DFT results

[DFT (r2SCAN)] barium yttrium zirconium oxide (Ba₂YZrO₆) in C2/m, +0.75% biaxial strain in the (010) plane: longest distance from Zr to its first shell of neighbours = 2.113 Å, strain normal to the (010) plane = -0.585 %
[HSE06+D3] zirconium sulfide (ZrS₃) in Cmcm, +1.5% uniaxial strain along [001]: longest distance from Zr to its first shell of neighbours = 2.710 Å, mean transverse strain = -0.373 %